| crystal | symmetry | theory | result |
|---|---|---|---|
| orthorhombic Ba₃B₂N₄ (barium nitridoborate) | Immm, #71 | DFT-r2SCAN | electron density of states mass 1.9 m_e; effective density of conduction states at 300 K 6.7e+19 per cm³; distance to the next conduction band 1.52 eV; hole mass 1.1 m_e; hole density of states mass 1.8 m_e; effective density of valence states at 300 K 6e+19 per cm³ |
| monoclinic LiTlHgTe₂ | C2/m, #12 | r²SCAN+rVV10 | electron density of states mass 0.55 m_e; effective density of conduction states at 300 K 1e+19 per cm³; distance to the next conduction band 0.24 eV; hole mass 0.53 m_e; hole density of states mass 1.8 m_e; effective density of valence states at 300 K 6.1e+19 per cm³ |
| cubic Cd₆TiO₈ | Fm-3m, #225 | DFT-r2SCAN | electron density of states mass 0.23 m_e; effective density of conduction states at 300 K 2.8e+18 per cm³; distance to the next conduction band 2.18 eV; hole mass 1.0 m_e; hole density of states mass 3.1 m_e; effective density of valence states at 300 K 1.3e+20 per cm³ |
| triclinic CsCrUS₄ | P-1, #2 | r²SCAN+rVV10 | electron density of states mass 3.8 m_e; effective density of conduction states at 300 K 1.8e+20 per cm³; distance to the next conduction band of its spin 0.02 eV; distance to the conduction bottom of the other spin 0.94 eV; hole mass 5.9 m_e; hole density of states mass 7.2 m_e |
| orthorhombic BaLaGaO₄ | P2₁2₁2₁, #19 | DFT-r2SCAN | electron density of states mass 0.97 m_e; effective density of conduction states at 300 K 2.4e+19 per cm³; distance to the next conduction band 0.01 eV; hole mass 3.4 m_e; hole density of states mass 5.0 m_e; effective density of valence states at 300 K 2.8e+20 per cm³ |
| Mg3VO4 | Cmmm | r²SCAN+U | electron density of states mass 0.38 m_e; effective density of conduction states at 300 K 5.8e+18 per cm³; distance to the next conduction band of its spin 1.42 eV; hole mass 3.6 m_e; hole density of states mass 8.5 m_e; effective density of valence states at 300 K 6.2e+20 per cm³ |
| orthorhombic BiAlO₄ | Cmmm, #65 | DFT-r2SCAN | electron density of states mass 0.18 m_e; effective density of conduction states at 300 K 1.9e+18 per cm³; hole mass 1.5 m_e; hole density of states mass 1.5 m_e; effective density of valence states at 300 K 4.5e+19 per cm³; distance to the next valence band 0.54 eV |
| trigonal RbNdCr₂O₈ | P-3m1, #164 | DFT-r2SCAN | electron density of states mass 3.6 m_e; effective density of conduction states at 300 K 1.7e+20 per cm³; distance to the next conduction band 0.00 eV; hole mass 4.3 m_e; hole density of states mass 6.6 m_e; effective density of valence states at 300 K 4.3e+20 per cm³ |
| monoclinic Na₂PmPuTe₄ | P2/m, #10 | r²SCAN+rVV10 | electron density of states mass 10 m_e; effective density of conduction states at 300 K 8.5e+20 per cm³; distance to the next conduction band of its spin 0.02 eV; hole mass 0.59 m_e; hole density of states mass 0.80 m_e; effective density of valence states at 300 K 1.8e+19 per cm³ |
| orthorhombic LiV(HPO₄)₂ | P2₁2₁2, #18 | r²SCAN+U | electron density of states mass 7.9 m_e; effective density of conduction states at 300 K 5.6e+20 per cm³; distance to the next conduction band of its spin 0.00 eV; distance to the conduction bottom of the other spin 1.30 eV; hole mass 3.3 m_e; hole density of states mass 2.0 m_e |
| Rb3TlAc2O6 | C2/m | DFT-r2SCAN | electron density of states mass 0.50 m_e; effective density of conduction states at 300 K 8.9e+18 per cm³; distance to the next conduction band 3.04 eV; hole mass 2.9 m_e; hole density of states mass 6.8 m_e; effective density of valence states at 300 K 4.5e+20 per cm³ |
| monoclinic AsOBr | C2, #5 | r²SCAN+rVV10 | electron density of states mass 1.1 m_e; effective density of conduction states at 300 K 2.7e+19 per cm³; distance to the next conduction band 1.29 eV; hole mass 1.1 m_e; hole density of states mass 2.0 m_e; effective density of valence states at 300 K 7e+19 per cm³ |
| orthorhombic Cs₂PbI₃Cl | Immm, #71 | r²SCAN+rVV10 | electron density of states mass 1.1 m_e; effective density of conduction states at 300 K 2.9e+19 per cm³; distance to the next conduction band 0.32 eV; hole mass 0.32 m_e; hole density of states mass 0.94 m_e; effective density of valence states at 300 K 2.3e+19 per cm³ |
| trigonal Co₄Ta₂O₉ | P-3c1, #165 | r²SCAN+U | electron density of states mass 20 m_e; effective density of conduction states at 300 K 2.3e+21 per cm³; distance to the next conduction band of its spin 0.00 eV; hole mass 22 m_e; hole density of states mass 23 m_e; effective density of valence states at 300 K 2.7e+21 per cm³ |
| monoclinic AlSeCl | C2/m, #12 | r²SCAN+rVV10 | electron density of states mass 1.6 m_e; effective density of conduction states at 300 K 5e+19 per cm³; distance to the next conduction band 0.49 eV; hole mass 1.2 m_e; hole density of states mass 2.5 m_e; effective density of valence states at 300 K 1e+20 per cm³ |
| K2VO(P2O7) | P4bm | r²SCAN+U | electron density of states mass 28 m_e; effective density of conduction states at 300 K 3.6e+21 per cm³; distance to the next conduction band of its spin 0.00 eV; hole mass 6.1 m_e; hole density of states mass 8.7 m_e; effective density of valence states at 300 K 6.5e+20 per cm³ |
| CsK2UF6 | R3 | r²SCAN+U | electron density of states mass 0.43 m_e; effective density of conduction states at 300 K 7e+18 per cm³; distance to the next conduction band of its spin 1.69 eV; distance to the conduction bottom of the other spin 0.04 eV; distance to the next valence band of its spin 0.00 eV |
| triclinic AuAlBr₃Cl | P1, #1 | r²SCAN+rVV10 | electron density of states mass 0.52 m_e; effective density of conduction states at 300 K 9.3e+18 per cm³; distance to the next conduction band 1.80 eV; hole mass 1.0 m_e; hole density of states mass 2.4 m_e; effective density of valence states at 300 K 9.3e+19 per cm³ |
| monoclinic S (sulphur) | C2, #5 | r²SCAN+rVV10 | electron density of states mass 2.9 m_e; effective density of conduction states at 300 K 1.2e+20 per cm³; distance to the next conduction band 0.00 eV; hole mass 1.7 m_e; hole density of states mass 3.6 m_e; effective density of valence states at 300 K 1.7e+20 per cm³ |
| SrCrTeO6 | P312 | DFT-r2SCAN | electron density of states mass 13 m_e; effective density of conduction states at 300 K 1.2e+21 per cm³; distance to the next conduction band of its spin 0.00 eV; hole mass 42 m_e; hole density of states mass 20 m_e; effective density of valence states at 300 K 2.2e+21 per cm³ |
| tetragonal Cs₂KCd₂Br₇ | I4/mmm, #139 | r²SCAN+rVV10 | electron density of states mass 0.46 m_e; effective density of conduction states at 300 K 7.8e+18 per cm³; distance to the next conduction band 1.37 eV; hole mass 3.3 m_e; hole density of states mass 6.8 m_e; effective density of valence states at 300 K 4.5e+20 per cm³ |
| trigonal NaTmMgCl₆ | P-31c, #163 | r²SCAN+rVV10 | electron density of states mass 7.8 m_e; effective density of conduction states at 300 K 5.4e+20 per cm³; distance to the next conduction band 0.00 eV; hole mass 3.1 m_e; hole density of states mass 7.4 m_e; effective density of valence states at 300 K 5.1e+20 per cm³ |
| Rb2TeCl4F2 | C2/m | r²SCAN+rVV10 | electron density of states mass 3.3 m_e; effective density of conduction states at 300 K 1.5e+20 per cm³; distance to the next conduction band 0.42 eV; hole mass 2.4 m_e; hole density of states mass 8.3 m_e; effective density of valence states at 300 K 6e+20 per cm³ |
| Sr3AsP | P21/c | r²SCAN+rVV10 | electron density of states mass 0.25 m_e; effective density of conduction states at 300 K 3e+18 per cm³; distance to the next conduction band 0.33 eV; hole mass 2.0 m_e; hole density of states mass 3.8 m_e; effective density of valence states at 300 K 1.9e+20 per cm³ |
| cubic Ba₂PmUO₆ | Fm-3m, #225 | r²SCAN+U | electron density of states mass 10 m_e; effective density of conduction states at 300 K 8.5e+20 per cm³; distance to the next conduction band of its spin 0.00 eV; hole density of states mass 34 m_e; effective density of valence states at 300 K 5e+21 per cm³; distance to the next valence band of its spin 1.40 eV |
| monoclinic SnMo(PO₄)₂ | C2/m, #12 | r²SCAN+U | electron density of states mass 12 m_e; effective density of conduction states at 300 K 9.9e+20 per cm³; distance to the next conduction band of its spin 1.18 eV; hole mass 3.3 m_e; hole density of states mass 2.7 m_e; effective density of valence states at 300 K 1.1e+20 per cm³ |
| monoclinic CsBePaS₄ | P2₁/m, #11 | r²SCAN+rVV10 | electron density of states mass 16 m_e; effective density of conduction states at 300 K 1.7e+21 per cm³; distance to the next conduction band 0.00 eV; hole mass 0.61 m_e; hole density of states mass 1.7 m_e; effective density of valence states at 300 K 5.3e+19 per cm³ |
| orthorhombic LiY(CN₂)₂ | Pbcn, #60 | DFT-r2SCAN | electron density of states mass 2.7 m_e; effective density of conduction states at 300 K 1.1e+20 per cm³; distance to the next conduction band 0.00 eV; hole mass 1.9 m_e; hole density of states mass 2.4 m_e; effective density of valence states at 300 K 9.3e+19 per cm³ |
| orthorhombic Ag₂PS₃ (silver hexathiohypodiphosphate) | P2₁2₁2₁, #19 | DFT-r2SCAN | electron density of states mass 1.2 m_e; effective density of conduction states at 300 K 3.4e+19 per cm³; distance to the next conduction band 0.00 eV; hole mass 2.4 m_e; hole density of states mass 6.3 m_e; effective density of valence states at 300 K 4e+20 per cm³ |
| triclinic BaHgP₂O₇ | P-1, #2 | DFT-r2SCAN | electron density of states mass 0.73 m_e; effective density of conduction states at 300 K 1.6e+19 per cm³; distance to the next conduction band 1.03 eV; hole mass 2.6 m_e; hole density of states mass 7.3 m_e; effective density of valence states at 300 K 5e+20 per cm³ |
| Li2FeO2 | C2/m | r²SCAN+U | electron density of states mass 0.74 m_e; effective density of conduction states at 300 K 1.6e+19 per cm³; distance to the next conduction band of its spin 0.51 eV; hole mass 8.8 m_e; hole density of states mass 21 m_e; effective density of valence states at 300 K 2.5e+21 per cm³ |
| rhombohedral Bi₂MgHfO₆ | R3, #146 | DFT-r2SCAN | electron density of states mass 1.4 m_e; effective density of conduction states at 300 K 4.2e+19 per cm³; distance to the next conduction band 1.00 eV; hole mass 3.2 m_e; hole density of states mass 13 m_e; effective density of valence states at 300 K 1.2e+21 per cm³ |